Calculations on Hf2Nb3CN4 in Immm with PBE yield a formation energy of -1.21 eV/atom.